Simulation summary

* the aqueous cleavage of the Si-N bond of Si(OH)3-N(SiH3)2 (a cluster model of silicon nitride) by water (helped by NH4⁺), 3 further explicit waters, etchant at 1 mol/L, associative path: LC-ωPBE-D3(BJ)/SMD//B3LYP-D4 (remark: this method missed its lab check; ωB97M-V's Si-N barriers are far below those from measured etch rates) largest free energy barrier at 25 °C measured from the reactants or any preceding minimum 98.8 kJ/mol, log₁₀(k_TST/s⁻¹) per bond (25 °C, [etchant] = 1 M) -4.5
* adsorbed RhI3 on Rh(111): r²SCAN+rVV10//rev-vdW-DF2 (remark: the same calculation in rev-vdW-DF2 missed its lab check; the slab's lower magnetic state isn't used) surface binding energy of the adsorbate, Eb (negative if bound) -7.36 eV, ΔEf (vs. Rh(s), HI(g), H2(g)) -6.23 eV